DFT results

HSE06 ΔSCF on r2SCAN+rVV10 geometries predicts that a surface Hf atom (bonded to 6 O, and to O of the adsorbate; 1.0 Å below the adsorbate-free surface's top heavy atom) beside reacted Si(OEt)4 (split into C6H15O3Si (on Hf and O) and C2H5O (on Hf)) on clean (001) face of HfO$_{2}$ in the monoclinic phase (coverage 0.95 × 10¹⁴ cm⁻²) (remark: its lab check passed, but had no case like this; the surface is metastable, as it has a lower form; other products may be lower; less sure for a transition metal in a compound) has a core-level Hf 4f7/2 binding-energy shift (relative to the substrate's own line) of -0.16 eV.